Simulation summary

HfPt2O6 [P-31m] by AM05+U (remark: doubtful) -> hole mass (harmonic mean over directions) 2.245 m_e
rhombohedral Al4C3, -0.5% uniaxial strain along [1-100] by LDA -> calculated smallest direct gap 1.970 eV
B2Ga2Al3As7 [R3m] by PBEsol -> volume 20.1 Å³/atom
ZnHgSe2 [P-4m2] by r2SCAN -> volume 26.0 Å³/atom
LaInAlSn [Pmmm] by HSE06 (remark: doubtful: it includes the strain energy of another functional's geometry) -> formation energy -0.51 eV/atom
TiTa2N [P4/nmm] by PBEsol -> bulk modulus 222 GPa
Al4Sb3As [P-43m] by PBEsol -> calculated band gap 0.75 eV
InAl3P4 [P-4m2], at 1 GPa by r2SCAN -> change in volume -1.140 %
Sr2Pd2Ag [Immm], +2.25% shear strain between [010] and [100] by MACE-MPA-0 (machine-learned potential) -> energy relative to the unstrained cell 1.166 meV/atom, shear stress 0.662 GPa
Hg2AsI2 [P-1], on the lattice of Hg2SbI2 by HSE06+D3(BJ) (remark: without LO-TO splitting) -> highest zone-center phonon frequency 252 cm-1
Bi2TlO4F [C2/m] by PBEsol -> static dielectric constant 40.0
Cs2O8IBr [I-4m2], +1.5% biaxial strain in the (001) plane, other dimensions held by HLE16 -> calculated band gap 3.04 eV